Calculated properties

HSE06 on r2SCAN geometries gives an O atom (bonded to 1 In, 1 Ga and 2 Zn at 1.86 to 2.17 Å) in amorphous In-Ga-Zn oxide (In:Ga:Zn = 3:1:2) (defect-free, quenched sample 6) (remark: such values missed their lab check; a learned potential made the glass) a ¹⁷O QCC (C_Q) of -4.75 MHz.
r2SCAN gives an O atom (bonded to 1 Ga and 3 Zn; 2.87 Å from the defect) at an O vacancy holding two H (charge 0; as two H on metals; the missing O was bonded to 2 Ga and 1 Zn; nearest metals Ga at 1.7 Å, Zn at 1.9 Å, Ga at 2.9 Å, Zn at 3.4 Å and Zn at 3.6 Å) in a-Ga-Zn-O (cation ratio Ga:Zn = 1:5) (remark: such values missed their lab check; a learned potential made the glass; includes a lasting rearrangement of the glass) a ¹⁷O QCC (C_Q) of 1.69 MHz and an asymmetry parameter of the nuclear quadrupole interaction of 0.87.
LAK on r2SCAN geometries predicts that an O atom (bonded to 2 In and 2 Zn; 3.87 Å from the defect) at an O vacancy (charge 0; the missing O was bonded to 2 In and 2 Zn; nearest metals Zn at 1.7 Å, In at 2.0 Å, In at 2.1 Å, Zn at 2.4 Å and In at 3.2 Å) in In-Ga-Zn oxide (amorphous, 1:1:2 metal atomic ratio) (remark: such values missed their lab check; a learned potential made the glass; the sign means little, as η is near 1) has a ¹⁷O QCC (C_Q) of -2.65 MHz.
LAK on r2SCAN geometries predicts that an O atom (bonded to 1 In, 1 Ga and 2 Zn; 2.80 Å from the defect) at an O vacancy holding two H (charge +2; as one H on metal and a hydroxyl; the missing O was bonded to 2 In, 1 Ga and 1 Zn; nearest metals In at 2.0 Å, Zn at 2.1 Å, Ga at 2.3 Å, In at 2.8 Å and Zn at 3.2 Å) in InGaZnO₄ in the amorphous state (remark: such values missed their lab check; a learned potential made the glass; the sign means little, as η is near 1) has a ¹⁷O QCC (C_Q) of -2.17 MHz.
HSE06 on r2SCAN geometries gives an O atom (bonded to 3 In and 1 Zn at 1.98 to 2.46 Å) in In-Ga-Zn oxide (amorphous, 3:1:1 metal atomic ratio) (no defects, quench #3) (remark: such values missed their lab check; a learned potential made the glass) a ¹⁷O QCC (C_Q) of 2.94 MHz.
r2SCAN predicts that an O atom (bonded to 4 Ga; to 3 Ga without the defect; 3.56 Å from the defect) at an O vacancy holding two H (charge +2; as one H on metal and a hydroxyl; the missing O was bonded to 3 Ga; nearest metals Ga at 1.8 Å, Ga at 1.8 Å, Ga at 2.6 Å, Ga at 3.1 Å and Ga at 3.5 Å) in Ga₂O₃ in the amorphous state (remark: such values missed their lab check; a learned potential made the glass; the sign means little, as η is near 1) has a ¹⁷O QCC (C_Q) of 2.40 MHz and an asymmetry parameter of the nuclear quadrupole interaction of 0.92.
r2SCAN gives an O atom (bonded to 1 In and 3 Zn; 3.87 Å from the defect) at interstitial H (charge +1; as a hydroxyl; nearest metals Zn at 2.4 Å, Zn at 2.4 Å, In at 2.5 Å, Zn at 2.8 Å and In at 2.9 Å) in In-Ga-Zn oxide (amorphous, 5:1:6 metal atomic ratio) (remark: such values missed their lab check; a learned potential made the glass) a ¹⁷O QCC (C_Q) of 1.52 MHz and an asymmetry parameter of the nuclear quadrupole interaction of 0.86.
HSE06 on r2SCAN geometries predicts that an O atom (bonded to 1 In and 2 Ga; to 1 In and 3 Ga without the defect; 2.71 Å from the defect) at an O vacancy holding one H (charge +1; as H on metal; the missing O was bonded to 1 In and 2 Ga; nearest metals Ga at 1.7 Å, In at 2.2 Å, Ga at 2.8 Å, In at 3.4 Å and Ga at 3.6 Å) in amorphous In-Ga oxide (In:Ga = 1:1) (remark: such values missed their lab check; a learned potential made the glass; includes a lasting rearrangement of the glass) has a ¹⁷O QCC (C_Q) of 5.53 MHz.